First-principles data

When Sb3/Mo(110) (unreacted with the surface) is calculated with DFT (PBEsol) (remark: the same calculation in r2SCAN+rVV10 missed its lab check), the energy of the heaped or upright form less the flat-lying form is 2.92 eV.
We ran optB88-vdW//r2SCAN+rVV10 on the reaction Hf(MeCp)2Me(OMe) → C14H19HfO* + H* (by C-H scission; Hf(MeCp)2Me(OMe) = methoxo(methyl)bis(methylcyclopentadienyl)hafnium) at a full inhibitor layer of 3-hexyne (bound by hexyne → C6H9* + ½ H2; 3.4 per nm²), less one molecule per cell, on bare W(110) (1.48 nm² cell) (remark: not checked against measurements; an unconfirmed saddle) and found that its ΔE‡ relative to the separated reactants is 0.13 eV, its activation energy from the adsorbed state is 1.29 eV and its inhibitor-induced shift in transition-state energy (inhibited minus uninhibited surface, each at its best site) is 2.37 eV.
We ran ωB97M-V//ωB97X-D3(BJ) on the product complex of the gas-phase ligand exchange Ru(Me-amd)2(CO)2 + BH3 → RuH(Me-amd)(CO)2 + BH2N(C(CH3)(NCH3))(CH3) (singlet; Me-amd: N,N'-dimethylacetamidinate) (remark: not checked against measurements) and found that its enthalpy change from the free reactants at 298 K is -307.9 kJ/mol.
When wurtzite AlN with an aluminum vacancy at a 180° domain wall on the (21-30) plane (an IDB* with a kink every 2½ cells, whose step moves those kinks, charge -3, one defect per 82 Å² of wall) is calculated with HSE06 on r2SCAN+rVV10 geometries (remark: not checked against measurements; a lower path may be missing; uncorrected for its images' field, which can attract the wall), the barrier to the wall stepping through the defect in the more favourable direction is 0.288 eV, the activation energy for the domain wall to step through the defect (harder direction) is 0.300 eV, the overall energy barrier for the domain wall to pass the defect, easier direction is 1.616 eV and the overall energy barrier for the domain wall to pass the defect, harder direction is 1.825 eV.
We ran LAK ΔSCF on r2SCAN geometries on an O atom (bonded to 4 Al at 1.82 to 2.08 Å; 3.1 Å into the amorphous Al2O3 from the electrode's outer plane) in a stack of amorphous Al2O3 MIM capacitor with Mo(110) electrodes (remark: atoms' shifts narrowly missed their lab check; one small model of the interface; the stack has a lower, rebuilt form; the oxide's binding energies are probably too high) and found that its O 1s core-level binding energy referenced to E_F and calibrated against one experimental peak is 531.35 eV.
When the zirconium–technetium neutral-atom pair in isolation (lowest electronic state found, relative to the separate atoms) is calculated with scalar-relativistic CCSD(T) (remark: not checked against measurements), the E_int at R = 0.3 Å is 10344.8 eV, the E_int at R = 0.6 Å is 1406.7 eV, the E_int at R = 0.7 Å is 842.5 eV, the E_int at R = 0.8 Å is 510.9 eV, the E_int at R = 0.9 Å is 304.9 eV and the E_int at R = 1 Å is 180.7 eV.
We ran ωB97M(2)//PBE0-D3(BJ) on the gas-phase reaction AlHBr2 → AlBr2 + H (remark: not checked against measurements) and found that its BDE_298 is 345.3 kJ/mol.
When a Ga atom (bonded to 4 O; 3.48 Å from the defect) at interstitial H (charge -1; as a hydroxyl; nearest metals Ga at 2.6 Å, Ga at 2.6 Å, Zn at 3.1 Å, Zn at 3.1 Å and Zn at 3.2 Å) in melt-quenched amorphous InGaZnO4 (quench rate 3 K/ps) is calculated with r2SCAN meta-GGA (remark: not checked against measurements; a learned potential made the glass; metals trap two of the electrons, and in HSE06 such forms are almost never as stable as charge +1; includes a lasting rearrangement of the glass; without the cell's charged background, about 0.2 eV higher per unit of positive charge; with the core hole its sign may differ), the initial-state Ga 1s core-level binding energy shift relative to the Ga average in the defect-free film is -0.17 eV and the Ga 1s binding energy shift without final-state effects, relative to the same atom in the absence of the defect is 0.02 eV.
We ran LAK on r2SCAN geometries on monoclinic β-Ga2O3 (C2/m) with 1.67% of the Ga atoms replaced by Sn (6.3×10²⁰ cm⁻³) (periodic array of neutral dopants, site beside 6 O, at the undoped r2SCAN lattice, site symmetry m, no spin-orbit coupling) (remark: the same calculation in HSE06 missed its lab check) and found that its calculated band gap change of the undoped host at the same electron concentration in a jellium background is -0.003 eV, its increase in the absorption threshold energy on adding the same number of electrons to the undoped host in jellium is 0.826 eV, its m*_e,opt of the undoped host at matched carrier density with jellium compensation is 0.393 m0 and its unscreened plasma energy ħω_p of the undoped host at the same electron density in jellium is 1.49 eV.
When a surface Ti atom (bonded to H and 8 Si; level with the adsorbate-free surface's top heavy atom) beside intact adsorbed trisilylamine on TiSi2(001) (Strukturbericht C54, clean surface) (coverage 0.64 per nm²) is calculated with RPBE ΔSCF on r2SCAN+rVV10 geometries (remark: its lab check passed, but had no case like this; the thin slab distorts; the surface is metastable, as it has a lower form; at best metastable, as a reacted form is lower; a bond of the surface opens), the ΔE_B(Ti 2p3/2) relative to the substrate line is 0.30 eV.
We ran r2SCAN on r2SCAN+rVV10 geometries on a Cl atom (bonded to 3 Ru of the surface) of reacted SiMe2Cl2 (split into C2H6ClSi (on Ru) and Cl (on Ru)) on clean Ru(0001) surface (coverage 0.99 per nm²) (remark: other products may be lower) and found that its Q_Bader of Cl (ground state) is -0.48 e, its Bader charge on core-ionised Cl, counting the hole's positive charge is -0.03 e and its increase in the adsorbate's Bader electron population with the core hole (an overestimate of the charge transfer) is 0.61.
When the reaction OH* + EtSH → SEt* + H2O (surface group's replacement) on hydroxylated (0001) surface of wurtzite-type ZnO, bearing 5.6 bridging OH groups per square nanometre (1.08 nm² cell) is calculated with ωB97M-V//r2SCAN+rVV10 (remark: not checked against measurements; the polar slab has an unscreened field), the E_ads before reaction (negative = bound) is -0.63 eV.
We ran ωB97M(2) with measured sublimation enthalpies and rev-vdW-DF2's formation energy of the solid on the reaction IrH(PF3)4(g) + SiHCl3(g) + 1/2 H2(g) → IrSi(s) + 4 PF3(g) + 3 HCl(g) (remark: the same calculation in ωB97M-V missed its lab check) and found that its heat of reaction at 298 K (ΔH) is 3.95 eV.
When the elementary step Mo(NH)(CO)2* → MoN(CO)2* + H* on β-Mo2N(001) (Mo/N termination) is calculated with harmonic transition-state theory on RPBE//rev-vdW-DF2, the log10 k_f(200 °C) in s⁻¹ is 4.1, the log10 k_f(300 °C) in s⁻¹ is 5.7, the log10 k_f(400 °C) in s⁻¹ is 6.8 and the log10 k_b (s⁻¹ per site, unit coverages) at 300 °C is 5.1.
When the gas-phase dissociation IrCp(CO)2 → Ir(CO)2 + Cp is calculated with B2GP-PLYP-D3(BJ)//ωB97X-D3(BJ) (remark: not checked against measurements), the bond dissociation energy at 0 K is 4.39 eV.
We ran RPBE//rev-vdW-DF2 on the decomposition of surface-bound IrF6 to surface-bound IrF5 and F on Ir(111) with 7.8 coadsorbed Si atoms per nm² (1.03 nm² cell) (remark: the surface itself rearranges; it binds differently on the clean surface; further bonds break past the saddle) and found that its transition-state destabilisation relative to the clean surface, both energies referenced to the gas (positive = less stable) is -2.77 eV.